{"compound": "Ni at the Σ3 (111)[1-10] symmetric tilt grain boundary in bcc Mo", "system": "substituting for Mo, 5.82 solute atoms per nm²", "method": "LAK + Landauer transport", "remark": "the same calculation in r2SCAN missed its lab check on pure metals' clean boundaries", "solute-induced increase in specific grain boundary resistance [fΩ m²]": -0.139, "specific resistance [fΩ m²]": 0.665, "average reflection probability R [%]": 43.6, "Landauer conductance per unit area [×10¹⁵ S/m²]": 0.6560}